Calculations on La₄YS₄ [I4/m, No. 87] with r2SCAN+rVV10 yield a La-5d N(EF) per eV per La atom of 0.90, a La-4f N(EF) per eV per La atom of 0.17, an Y-4d N(EF) per eV per Y atom of 1.18 and a S-3p N(EF) per eV per S atom of 0.069. With r2SCAN+rVV10, we obtain for BaTeCl6 [C2/m] an E_above_hull of 66 meV/atom, an E_coh per atom of 3.15 eV/atom, a mass density of 3.51 g/cm³ and an energy of formation including the spin-orbit interaction of -1.565 eV/atom. Calculations on KCaHfSbO6 [F-43m] with DFT-r2SCAN yield an O quadrupolar coupling magnitude of 4.48 MHz and a highest NQR transition frequency for O of 1.25 MHz. Calculations on Ca2LaNi4Ga2 [C2/m] with DFT-r2SCAN yield a ħω_p (intraband, unscreened) of 3.56 eV, a minimum unscreened plasma energy over polarizations of 2.61 eV, a ħω of the lowest plasmon of 12.13 eV, a −Re(ε)/Im(ε) at a wavelength of 633 nm of 0.25, a fraction of incident sunlight absorbed by an opaque specimen of 40 % and a daylight transmission at 10 nm thickness of 29 %. Calculations on Zr6Pt7Ga16 [Fm-3m] with DFT-r2SCAN (remark: metallic, and in good metals electrons carry most of the heat) yield a B/G of 2.54, a longitudinal wave speed cL of 4.44 km s⁻¹, a shear wave velocity of 2.26 km s⁻¹, an average elastic wave velocity vm of 2.53 km s⁻¹, a Debye temperature θD of 296 K and a κ_min of 0.77 W/(m·K). With DFT-r2SCAN, we obtain for ordered CaGa₁.₅Al₀.₅ [Fmmm, No. 69] a N(EF) of 0.46 per eV per atom. Calculations on CsLiSbCl₆ [P312, No. 149] with r2SCAN+rVV10 shifted to the HSE06 gap yield a refractive index at 589 nm (E ⊥ c) of 1.89 and a refractive index nc at 589 nm of 1.83. With DFT-r2SCAN, we obtain for CrMn₆SnN₂ [P4/mmm, No. 123] a N(EF) of 0.43 per eV per atom. With DFT-r2SCAN, we obtain for YCu₂Zn₂ [I4/mmm, No. 139] a ρλ along the worst axis of 11.4 ×10⁻¹⁶ Ω m². With DFT-r2SCAN, we obtain for Mg₃PdIn₃ [P6₃/mmc, No. 194] a spectral reflectance R(λ) at 450 nm of 79 %, a spectral reflectance R(λ) at 550 nm of 76 %, a spectral reflectance R(λ) at 633 nm of 74 % and a spectral reflectance R(λ) at 650 nm of 75 %. Calculations on La₃YAg₂ [Pmc2₁, No. 26] with DFT-r2SCAN yield a La-5d N(EF) per eV per La atom of 1.08, a La-4f N(EF) per eV per La atom of 0.12, an Y-4d N(EF) per eV per Y atom of 1.07 and an Ag-4d N(EF) per eV per Ag atom of 0.068. Calculations on La₄BiAs₂ [Cmcm, No. 63] with r2SCAN+rVV10 yield a Fermi-level DOS including spin-orbit effects of 0.64 per eV per atom.